DFT results

DFT (PBEsol) predicts that Ag12SiGeS2O16 [I-4m2] has an energy of mixing from Ag6SiSO8 and Ag6GeSO8 in the I41/amd structure of -0.018 meV/atom.